Calculated properties

BaRh4S8 (C2/m) by HSE06 hybrid DFT => calculated least direct gap 1.94 eV, calculated band gap with spin-orbit coupling 1.62 eV
La5Np2S12 (C2/m) by r2SCAN+rVV10 => nearest neighbours (Np–S) 2.58 Å, nearest neighbours (La–S) 2.81 Å
ScSi3 (Cmcm) by r2SCAN meta-GGA => shear modulus 73.0 GPa, Young's modulus 175 GPa, Poisson ratio 0.20, density 3.22 g/cm³, hydrostatic bulk modulus 95.6 GPa, universal anisotropy index 0.26
SrFe2Ga9 (P6/mmm) by r2SCAN meta-GGA => mean spins with what they induce (Fe) 0.88 μB
CaLa3O4Se3 (Amm2) by r2SCAN meta-GGA => electrons per atom (filled shells, La 5d) 1.3, band centre from the Fermi level (filled shells, La 5d) -2.79 eV, electrons per atom (filled shells, La 4f) 0.2, band centre from the Fermi level (filled shells, La 4f) -2.00 eV, electrons per atom (filled shells, O 2p) 4.8, band centre from the Fermi level (filled shells, O 2p) -2.36 eV
ZrF (R-3m) by r2SCAN+rVV10 => calculated band gap 0.00 eV
Mg3(AsO4)2 (Cmce) by HSE06 hybrid DFT => calculated band gap 5.08 eV
Y2Pd3AgGe4 (P-4m2) by r2SCAN meta-GGA => plasma frequency 5.22 eV, rms Fermi velocity 7.18 ×10⁵ m/s, resistivity times mean free path 13.4 ×10⁻¹⁶ Ω m², lowest plasma frequency 4.76 eV, highest plasma frequency 5.43 eV, resistivity times mean free path along best axis 12.3 ×10⁻¹⁶ Ω m²
Ag8In (I4/mmm) by r2SCAN meta-GGA => bulk modulus 99 GPa
KAc2(IO6)(O2) (P2/m) by HSE06 hybrid DFT => calculated band gap 3.76 eV
V3Ir2Pt (P4/mmm) by r2SCAN meta-GGA => largest spin moment within a sphere 0.60 μB
BiMnO4 (I41/a) by r2SCAN+U => mean Bader charge (Bi) 2.13 e, mean Bader charge (Mn) 2.01 e, mean Bader charge (O) -1.03 e